Calculated properties

reaction intermediate (CoCl2 + SiF2 → Co(SiClF2)Cl, insertion, gas phase), quartet, with both the old and the new bonds by PBE0-D3(BJ)//ωB97X-D3(BJ) (remark: not checked against measurements) -> relative enthalpy at 298 K (vs. separated reactants) -99.4 kJ/mol
thermal ALD of RuAl on Al/Ru-terminated RuAl(110) from [RuCl2(CO)3]2, then Al(C2H5)3, doses: 10 Pa for 2 s then 100 Pa for 10 s, with 5 s purges by a mean-field microkinetic model on rev-vdW-DF2 (worse than guessing on published processes) (remark: this model missed its lab check; growth from the precursor alone may be false; the model has no sink for the precursor's carbon, so any that stays limits growth; unlimited, CVD-like growth from an endless supply of gas, off the film's composition, with solid C favoured; the amount may depend on the film's assumed reach; the co-reactant alone keeps depositing its own metal) -> net number of Al atoms deposited per unit area per cycle at 400 °C 270 atoms/nm², net number of Ru atoms deposited per unit area per cycle at 400 °C 51 atoms/nm²
In-Ga-Zn oxide (amorphous, 4:1:1 metal atomic ratio), Ga atom (bonded to 4 O; 3.20 Å from the defect) at an O vacancy holding one H (charge +1; as H on metal; the missing O was bonded to 2 In, 1 Ga and 1 Zn; nearest metals Ga at 1.6 Å, Zn at 2.1 Å, In at 2.4 Å, In at 2.5 Å and Ga at 3.2 Å) by r2SCAN (remark: such values missed their lab check; a learned potential made the glass) -> gallium-71 quadrupolar coupling C_Q 17.4 MHz, asymmetry parameter of the nuclear quadrupole interaction 0.19
TS2 of the aqueous Zr(OH)3-OZr(OH)3 + F⁻ reaction (Zr–O cleavage, cluster model of ZrO2), 6 further explicit waters, etchant at 1 mol/L, a path on which the metal first binds the new group; at this point: Zr-O breaks by ωB97M-V/SMD//B3LYP-D4 -> WBI(Zr–O_leaving) 0.06, q_IAO(central Zr) 1.81 e, partial charge on the leaving oxygen from intrinsic atomic orbital analysis -0.85 e
isolated slab with 5 metal-atom layers built from bulk non-polar Pbcn Hf0.5Zr0.5O2 in the (111) orientation, indexed with a = 4.9 Å, b = 5.7 Å, c = 5.2 Å, Hf and Zr on alternating planes, each surface with 2 × (2 F in place of one O) per 48 Å² by r2SCAN+rVV10 (remark: not checked against measurements) -> interlayer separation Δz between cation planes 1 and 2 (plane 1 on the higher-vacuum-level side) 3.057 angstrom, interlayer separation Δz between cation planes 2 and 3 (plane 1 on the higher-vacuum-level side) 3.042 angstrom, interlayer separation Δz between cation planes 3 and 4 (plane 1 on the higher-vacuum-level side) 3.041 angstrom, interlayer separation Δz between cation planes 4 and 5 (plane 1 on the higher-vacuum-level side) 3.054 angstrom
polar Pca2₁ Hf0.5Zr0.5O2 containing Na on 6.25% of cation sites together with compensating O-site vacancies on 4.69% of O sites, fully relaxed, single Hf15Zr15Na2O61 SQS by PBEsol (remark: not checked against measurements) -> calculated energy gap (counting any defect levels) 3.68 eV
wurtzite ZnO [P63mc], Ir on Zn's site, net spin 1 μB at charge +2 and 2 μB at charge +1 by DD-r2SCAN (remark: such values missed their lab check) -> relaxation energy in charge state +2, from the equilibrium geometry of charge state +1 1.09 eV, Huang–Rhys factor in charge state +2, starting from the geometry of charge state +1 32, effective harmonic phonon energy of the q = +2 potential energy curve in the +2/+1 configuration coordinate diagram 31 meV, relaxation energy in charge state +1, from the equilibrium geometry of charge state +2 1.13 eV, Huang–Rhys factor in charge state +1, starting from the geometry of charge state +2 36, effective harmonic phonon energy of the q = +1 potential energy curve in the +2/+1 configuration coordinate diagram 28 meV
RhCl3 on the (111) surface of rhodium precovered with 23.8 boron atoms per nm², surface cell area 1.01 nm² by rev-vdW-DF2 (remark: the surface itself rearranges; the layer rearranges into a lower form than its reference; an adsorbed state may be short-lived; it may split as it lands; the layer has a lower arrangement that the search missed) -> shortest adsorbate-to-substrate Rh–B bond distance 2.08 angstrom, shortest adsorbate-to-substrate Cl–B bond distance 1.81 angstrom, max. Rh-Cl bond length (adsorbate) 2.82 angstrom
clean (100) facet of the cubic polymorph of TaN (distorted structure), surface Ta atom (bonded to 5 N, and to N of the adsorbate; 0.6 Å below the adsorbate-free surface's top heavy atom; one of 2 alike) beside intact adsorbed SiH2(NHtBu)2, adsorbate coverage of 0.65 per nm² by RPBE ΔSCF on r2SCAN+rVV10 geometries (remark: its lab check passed, but had no case like this; the thin slab distorts; the surface is metastable, as it has a lower form; the slab is probably too thin, so it may be 0.4 eV off) -> EB(Ta 4f7/2) − EB(substrate Ta 4f7/2) -0.27 eV
aqueous cleavage of the Si-O bond of SiF3-OAl(OH)3⁻ (a cluster model of a silicate of Al) by water, 3 additional explicit water molecules, pure water, associative mechanism by ωB97M-V/C-PCM//B3LYP-D4 (remark: this method missed its lab check; in ωB97M-V/SMD it lies below a neighboring minimum, so is no barrier from that side; includes the metal's uptake of water; the metal may hold too few waters; forms with a further bridge, which can be much lower, were left out) -> Gibbs free energy of TS5 (H transfer) relative to the separated reactants at 25 °C 26.6 kJ/mol
pristine GaN (10-10) facet, O atom (in HO2; bonded to H and O, and to Ga of the surface; donating an H bond to N) of reacted H2O2 (split into HO2 (on Ga) and H (on N)), adsorbate coverage of 1.01 per nm² by PBEsol ΔSCF on r2SCAN+rVV10 geometries (remark: its lab check passed, but had no case like this; other products may be lower; less sure, as electrons probably drifted into a level that the hole pulls down) -> O 1s binding energy (referenced to the vacuum level of the adsorbate-free surface, calibrated to one measured line) 538.74 eV
α-quartz SiO2 [P3221, #154], B(Si)-Cu(i) pair, total magnetization (μB): 1 for q = +1, 0 for q = 0 by r2SCAN (remark: such energies were too low in their lab check) -> vertical photoluminescence energy for electron capture at charge +1 3.49 eV, E_opt (vertical), electron photoionization to the conduction band from charge 0 5.72 eV, vertical PL energy, valence band hole captured by the defect at q = 0 0.88 eV, vertical optical transition energy for hole ionization at q = +1 3.12 eV
B diffusion along the coincidence interface between Cu (111) and Ru (0001), CSL-type match of 13:12 surface cells, in-plane rotation 16.1°, Ru strain -2.7% and -2.7% by r2SCAN (remark: this method missed its lab check; an idealized interface) -> relative energy of substitutional B, referenced to the most stable B state there 0.32 eV, relative energy of interstitial B, referenced to the most stable B state there 0.00 eV
4H-SiC [P63mc, #186], Ru(i) center, 4H polytype, charge -1, spin 1/2, about C1 symmetry, nucleus: C with 3 Si at 1.76 to 1.95 Å and 1 Ru at 2.00 Å, 2.0 Å from the atom with the most spin by PBEsol on HSE06 geometries -> isotropic ¹³C hyperfine coupling constant 28.5 MHz, anisotropic ¹³C HFC A_aniso (A∥ = A_iso + 2A_aniso) 23.1 MHz, spin-up minus spin-down electron count in the atom's Voronoi cell 0.257 electrons
CoAl [Pm-3m], under a constant hydrostatic pressure of 4 GPa, in tension along [111], other stresses relaxed, stress and strain counted from the hydrostatic state by r2SCAN (remark: run without spin, though a magnetic state lies lower at the highest stress) -> ΔV/V0 at 30% tensile strain 16.1 %, ΔV/V0 at 32.5% tensile strain 17.1 %
cubic Sc2O3 [Ia-3, #206], V(O)-H(i) pair, charge -1, C1 symmetry, local vibrational mode: the 2nd highest of 3 by r2SCAN -> fraction of the mode's kinetic energy localized on the defect's H atom 0.94, squared amplitude of the normalised mass-weighted eigenvector on one O atom at a distance of 2.34 Å from the defect H 0.02, vibration angle of the defect's H atom from a ⟨111⟩ direction 9 °